Computed values

low-density amorphous InGaZnO4 (5.24 g/cm³), Zn atom (bonded to 4 O; 3.61 Å from the defect) at an O vacancy holding two H (charge +2; as one H on metal and a hydroxyl; the missing O was bonded to 2 Ga and 1 Zn; nearest metals Ga at 1.8 Å, Zn at 2.0 Å, Ga at 2.7 Å, Zn at 3.1 Å and Zn at 3.6 Å) by r2SCAN meta-GGA (remark: not checked against measurements; a learned potential made the glass; without the cell's charged background, about 0.2 eV higher per unit of positive charge; with the core hole its sign may differ) => initial-state Zn 1s binding-energy shift (relative to its element's mean in the defect-free film) 0.19 eV, initial-state Zn 1s binding-energy shift (relative to the same atom without the defect) 0.23 eV
breaking of the Al-N bond in a cluster model of AlN, Al(OH)2(H2O)-NHAl(OH)2(H2O), on reaction with NH3 in the aqueous phase, 3 added explicit waters, c(etchant) = 1 mol/L, via initial addition of the new group to the metal by ωB97M-V/SMD//B3LYP-D4 (remark: this method missed its lab check; the change with temperature is unreliable; the metal has fewer neighbors than in many solids, so may react far more easily than its film; the metal may hold too few waters; ωB97M-V's barriers on metals are below measured ones; forms with a further bridge, which can be much lower, were left out) => Gibbs energy barrier at 80 °C (largest rise from the reactants or any minimum reached first) 66.8 kJ/mol, log10 of the Eyring rate per bond in s⁻¹ (80 °C, 1 mol/L of etchant) 3.0
one F atom replacing one O atom in amorphous In-Ga-Zn oxide (In:Ga:Zn atomic ratio 2:1:1), relative to half a molecule each of F2 and O2, electron chemical potential at the CBM, O site with original nearest neighbours Zn at 1.99, 2.02 Å and In at 2.15, 2.17 Å by HISS (remark: a learned potential made the glass; not checked against measurements; one site in one model) => formation energy (charge +1) -0.42 eV
rutile germania, vacancy–H defect pair (V_{Ge}–H_{i}), charge -2, spin 1/2, about Cs symmetry, nucleus: O with 2 Ge at 1.78 Å, 2.79 Å from the atom with the most spin, mean of 2 alike by HSE06 hybrid DFT => isotropic ¹⁷O hyperfine coupling a -6.12 MHz, axial ¹⁷O hyperfine coupling b (A∥ = a + 2b) -3.06 MHz, net spin on the atom (in its Voronoi cell) 0.016 electrons, net s spin on the atom (in its PAW sphere) 0.001 electrons, net p spin on the atom (in its PAW sphere) 0.014 electrons
amorphous TiO2 with 4.1 OH per nm², reaction O-[C6H11]* + HfCl4 → O-HfCl3* + [C6H11]Cl at a full inhibitor layer of 3-hexyne (bound by hexyne + H* → C6H11*; 2.7 per nm²), less one molecule per cell,, 1.46 nm² cell by HSE06-D3(BJ)//r2SCAN+rVV10 (remark: not checked against measurements; one patch of a glass that a learned potential made) => reaction energy (from the separated reactants to the adsorbed products) -1.12 eV
O(2×1)/Mo(110) with threefold-hollow adsorption at θ_O = 0.5, S atom (bonded to H and C, and to Mo of the surface; donating an H bond to O) of intact adsorbed MeSH, adsorbed at a surface density of 0.89 × 10¹⁴ per cm² by r2SCAN ΔSCF on r2SCAN+rVV10 geometries (remark: not checked against measurements; at best metastable, as a reacted form is lower) => core-level S 2p3/2 binding-energy shift (relative to S bonded to H and C in gaseous MeSH, after adding the adsorbate-free surface's work function) -0.57 eV, initial-state part of the S 2p3/2 shift (relative to S bonded to H and C in gaseous MeSH, after adding the adsorbate-free surface's work function) 2.50 eV, final-state (screening) part of the S 2p3/2 shift (relative to S bonded to H and C in gaseous MeSH, after adding the adsorbate-free surface's work function) -3.07 eV
InAs (F-43m) with a substitutional germanium concentration of 1.1×10²¹ cm⁻³ (6.25% of the indium sublattice), ordered neutral dopants, r2SCAN+rVV10 lattice parameters of the pristine host, spin-orbit coupling neglected by r2SCAN meta-GGA (remark: not checked against measurements) => number of free electrons per dopant 1
Al5Mo (No. 167), Cl-for-Al substitution, 12c sublattice of Al by r2SCAN + defect scattering theory (remark: not checked against measurements) => residual resistivity in the dilute limit (averaged over directions) 39.9 μΩ cm per at.%, residual resistivity in the dilute limit (along a) 40.9 μΩ cm per at.%, residual resistivity in the dilute limit (along c) 38.0 μΩ cm per at.%